monoclinic ordered Cd0.2Hg0.8Se0.6Te0.4 in #8, neutral Te vacancy (next to 2 Cd and 2 Hg), 30-atom cell
functional: PBEsol
theoretical gap between filled and empty levels: 0.175 eV

orthorhombic Sn2GeSi9 in #25, Al substitutional on Si (site 4 of 9), 1 in 36
functional: r2SCAN
lattice constant a: 3.998 Å
lattice constant b: 3.982 Å
lattice constant c: 17.09 Å
mean distance from the doped site to its 4 nearest neighbours: 2.449 Å
change in volume per atom: 0.545 %